First-principles data

| formula | method | remark | interfacial work of separation [J m⁻²] |
|---|---|---|---|
| Σ7 (21-30) twin boundary in WC-type WC | DFT (PBEsol) | not checked against measurements | 5.26 |
| Σ59 (3 3 10)[1-10] symmetric tilt grain boundary in bcc Nb | r2SCAN meta-GGA | not checked against measurements; may depend on the cell's size | 3.88 |